First-principles data

* Au$_{3}$AsSe$_{4}$ in P-43m: BEEF-vdW energy of formation 0.1 eV per atom
* Pb3S2Te in P63mc: SevenNet-0 (machine-learned potential) energy of formation -0.4 eV per atom
* AgTbLa$_{2}$ in I4/mmm: DFT (r2SCAN) energy of formation -0.1 eV per atom
* Ti2NbCo6Ni3 in R3m: DFT (r2SCAN) energy of formation -0.2 eV per atom
* monoclinic Zn₆Cd₂SeSTe₆ in Cm, no. 8: SevenNet-l3i5 (machine-learned potential) energy of formation -0.5 eV per atom
* InMnAu2 in Fm-3m: hybrid DFT (HSE06) (remark: doubtful: it includes the strain energy of another functional's geometry) energy of formation -0.3 eV per atom
* Rb$_{2}$Cs$_{2}$TeSe in P2$_{1}$/m: DFT (r2SCAN) energy of formation -1.2 eV per atom
* Al$_{6}$W$_{2}$Ta$_{3}$ in Cmmm: PET-OMAD-S (machine-learned potential) energy of formation -0.1 eV per atom